DFT results

[r2SCAN] tetragonal vanadium digermanide [#140]: absorptive part of the interband relative permittivity at 3 eV = 25, absorptive part of the interband relative permittivity at 5 eV = 14
[r2SCAN+rVV10] In2SnBi3 [P21/m]: absorptive part of the interband relative permittivity at 3 eV = 7.2, absorptive part of the interband relative permittivity at 5 eV = 2.7
[r2SCAN] hexagonal Pd₆AlSn₂ intermetallic [#189]: absorptive part of the interband relative permittivity at 3 eV = 9.2, absorptive part of the interband relative permittivity at 5 eV = 7.1
[r2SCAN] orthorhombic Ba₂AuSn₃ intermetallic [#69]: absorptive part of the interband relative permittivity at 0.5 eV = 28, absorptive part of the interband relative permittivity at 0.75 eV = 22, absorptive part of the interband relative permittivity at 1 eV = 18, absorptive part of the interband relative permittivity at 1.25 eV = 16, absorptive part of the interband relative permittivity at 1.5 eV = 21, absorptive part of the interband relative permittivity at 2 eV = 16
[r2SCAN] cubic MgPdAgAl intermetallic [#216]: absorptive part of the interband relative permittivity at 3 eV = 13, absorptive part of the interband relative permittivity at 5 eV = 5.0
[r2SCAN] Zr2Ni2Pd2InAl [P-4m2]: absorptive part of the interband relative permittivity at 0.5 eV = 60, absorptive part of the interband relative permittivity at 0.75 eV = 48, absorptive part of the interband relative permittivity at 1 eV = 29, absorptive part of the interband relative permittivity at 1.25 eV = 15, absorptive part of the interband relative permittivity at 1.5 eV = 10, absorptive part of the interband relative permittivity at 2 eV = 14
[r2SCAN] hexagonal hafnium iridium boride HfIr₃B₄ [#176]: absorptive part of the interband relative permittivity at 3 eV = 17, absorptive part of the interband relative permittivity at 5 eV = 12
[r2SCAN] Ca2YMg5 [I4/mmm]: absorptive part of the interband relative permittivity at 3 eV = 8.0, absorptive part of the interband relative permittivity at 5 eV = 3.0
[r2SCAN] trigonal Zr₈O₂N [#164]: absorptive part of the interband relative permittivity at 0.5 eV = 37, absorptive part of the interband relative permittivity at 0.75 eV = 35, absorptive part of the interband relative permittivity at 1 eV = 33, absorptive part of the interband relative permittivity at 1.25 eV = 25, absorptive part of the interband relative permittivity at 1.5 eV = 22, absorptive part of the interband relative permittivity at 2 eV = 21
[r2SCAN] rhombohedral BaCa₂YAu₄ intermetallic [#166]: absorptive part of the interband relative permittivity at 0.5 eV = 57, absorptive part of the interband relative permittivity at 0.75 eV = 39, absorptive part of the interband relative permittivity at 1 eV = 32, absorptive part of the interband relative permittivity at 1.25 eV = 18, absorptive part of the interband relative permittivity at 1.5 eV = 11, absorptive part of the interband relative permittivity at 2 eV = 8.1
[r2SCAN] orthorhombic barium platinum arsenide Ba₂Pt₈As [#38]: absorptive part of the interband relative permittivity at 3 eV = 12, absorptive part of the interband relative permittivity at 5 eV = 5.9
[r2SCAN] orthorhombic yttrium nickel silicide Y₃Ni₄Si₄ [#71]: absorptive part of the interband relative permittivity at 0.5 eV = 85, absorptive part of the interband relative permittivity at 0.75 eV = 54, absorptive part of the interband relative permittivity at 1 eV = 24, absorptive part of the interband relative permittivity at 1.25 eV = 18, absorptive part of the interband relative permittivity at 1.5 eV = 12, absorptive part of the interband relative permittivity at 2 eV = 12
[r2SCAN] MoPd6Sn [P4/mmm]: absorptive part of the interband relative permittivity at 3 eV = 17, absorptive part of the interband relative permittivity at 5 eV = 6.2
[r2SCAN] cubic calcium silver nitride Ca₁₉Ag₈N₇ [#225]: absorptive part of the interband relative permittivity at 3 eV = 6.6, absorptive part of the interband relative permittivity at 5 eV = 3.8
[r2SCAN] tetragonal Sc₂Au₂Zn intermetallic [#127]: absorptive part of the interband relative permittivity at 3 eV = 8.5, absorptive part of the interband relative permittivity at 5 eV = 5.3
[r2SCAN] tetragonal ordered BaGa₃.₅Al₀.₅ [#115]: absorptive part of the interband relative permittivity at 0.5 eV = 40, absorptive part of the interband relative permittivity at 0.75 eV = 34, absorptive part of the interband relative permittivity at 1 eV = 22, absorptive part of the interband relative permittivity at 1.25 eV = 24, absorptive part of the interband relative permittivity at 1.5 eV = 26, absorptive part of the interband relative permittivity at 2 eV = 29
[r2SCAN] hexagonal Sc₃Ni₂RuGa₃ intermetallic [#189]: absorptive part of the interband relative permittivity at 0.5 eV = 64, absorptive part of the interband relative permittivity at 0.75 eV = 47, absorptive part of the interband relative permittivity at 1 eV = 33, absorptive part of the interband relative permittivity at 1.25 eV = 19, absorptive part of the interband relative permittivity at 1.5 eV = 18, absorptive part of the interband relative permittivity at 2 eV = 15
[r2SCAN] Mg3Ni2 [R-3]: absorptive part of the interband relative permittivity at 0.5 eV = 91, absorptive part of the interband relative permittivity at 0.75 eV = 48, absorptive part of the interband relative permittivity at 1 eV = 28, absorptive part of the interband relative permittivity at 1.25 eV = 27, absorptive part of the interband relative permittivity at 1.5 eV = 22, absorptive part of the interband relative permittivity at 2 eV = 17
[r2SCAN] tetragonal manganese cobalt zinc nitride Mn₂CoZnN [#123]: absorptive part of the interband relative permittivity at 3 eV = 11, absorptive part of the interband relative permittivity at 5 eV = 9.3
[r2SCAN] AuTi3S6 [R-3]: absorptive part of the interband relative permittivity at 0.5 eV = 12, absorptive part of the interband relative permittivity at 0.75 eV = 8.4, absorptive part of the interband relative permittivity at 1 eV = 12, absorptive part of the interband relative permittivity at 1.25 eV = 14, absorptive part of the interband relative permittivity at 1.5 eV = 15, absorptive part of the interband relative permittivity at 2 eV = 8.2
[r2SCAN] tetragonal strontium iridium silicide SrIr₄Si₃ [#123]: absorptive part of the interband relative permittivity at 0.5 eV = 61, absorptive part of the interband relative permittivity at 0.75 eV = 51, absorptive part of the interband relative permittivity at 1 eV = 19, absorptive part of the interband relative permittivity at 1.25 eV = 14, absorptive part of the interband relative permittivity at 1.5 eV = 8.7, absorptive part of the interband relative permittivity at 2 eV = 12
[r2SCAN] orthorhombic BaZnSn₂ intermetallic [#63]: absorptive part of the interband relative permittivity at 0.5 eV = 39, absorptive part of the interband relative permittivity at 0.75 eV = 32, absorptive part of the interband relative permittivity at 1 eV = 23, absorptive part of the interband relative permittivity at 1.25 eV = 17, absorptive part of the interband relative permittivity at 1.5 eV = 16, absorptive part of the interband relative permittivity at 2 eV = 17
[r2SCAN] tetragonal calcium copper germanide CaCuGe₃ [#107]: absorptive part of the interband relative permittivity at 0.5 eV = 37, absorptive part of the interband relative permittivity at 0.75 eV = 39, absorptive part of the interband relative permittivity at 1 eV = 31, absorptive part of the interband relative permittivity at 1.25 eV = 27, absorptive part of the interband relative permittivity at 1.5 eV = 22, absorptive part of the interband relative permittivity at 2 eV = 20
[r2SCAN] tetragonal ScZnGa₂ intermetallic [#123]: absorptive part of the interband relative permittivity at 0.5 eV = 19, absorptive part of the interband relative permittivity at 0.75 eV = 19, absorptive part of the interband relative permittivity at 1 eV = 19, absorptive part of the interband relative permittivity at 1.25 eV = 20, absorptive part of the interband relative permittivity at 1.5 eV = 27, absorptive part of the interband relative permittivity at 2 eV = 39
[r2SCAN] LaMg4Sn2 [P42/mnm]: absorptive part of the interband relative permittivity at 0.5 eV = 39, absorptive part of the interband relative permittivity at 0.75 eV = 40, absorptive part of the interband relative permittivity at 1 eV = 36, absorptive part of the interband relative permittivity at 1.25 eV = 27, absorptive part of the interband relative permittivity at 1.5 eV = 22, absorptive part of the interband relative permittivity at 2 eV = 22
[r2SCAN+rVV10] trigonal rubidium silver lead chloride Rb₃Ag₂PbCl₉ [#164]: absorptive part of the interband relative permittivity at 3 eV = 0.46, absorptive part of the interband relative permittivity at 5 eV = 1.4
[r2SCAN] ScHf2Ni3 [P4/mmm]: absorptive part of the interband relative permittivity at 3 eV = 11, absorptive part of the interband relative permittivity at 5 eV = 13
[r2SCAN] cubic ScRhPtSn intermetallic [#216]: absorptive part of the interband relative permittivity at 3 eV = 13, absorptive part of the interband relative permittivity at 5 eV = 14
[r2SCAN+rVV10] trigonal lanthanum iridium bromide LaIrBr [#164]: absorptive part of the interband relative permittivity at 0.5 eV = 0.00, absorptive part of the interband relative permittivity at 0.75 eV = 1.5, absorptive part of the interband relative permittivity at 1 eV = 11, absorptive part of the interband relative permittivity at 1.25 eV = 19, absorptive part of the interband relative permittivity at 1.5 eV = 12, absorptive part of the interband relative permittivity at 2 eV = 8.7
[r2SCAN] monoclinic Ba₂MgZn₂ intermetallic [#15]: absorptive part of the interband relative permittivity at 3 eV = 6.7, absorptive part of the interband relative permittivity at 5 eV = 3.3
[r2SCAN+rVV10] orthorhombic LaY₄Bi₅ intermetallic [#71]: absorptive part of the interband relative permittivity at 0.5 eV = 3.2, absorptive part of the interband relative permittivity at 0.75 eV = 1.9, absorptive part of the interband relative permittivity at 1 eV = 11, absorptive part of the interband relative permittivity at 1.25 eV = 15, absorptive part of the interband relative permittivity at 1.5 eV = 14, absorptive part of the interband relative permittivity at 2 eV = 13
[r2SCAN] Y2IrZn [P21/m]: absorptive part of the interband relative permittivity at 0.5 eV = 82, absorptive part of the interband relative permittivity at 0.75 eV = 50, absorptive part of the interband relative permittivity at 1 eV = 36, absorptive part of the interband relative permittivity at 1.25 eV = 27, absorptive part of the interband relative permittivity at 1.5 eV = 19, absorptive part of the interband relative permittivity at 2 eV = 13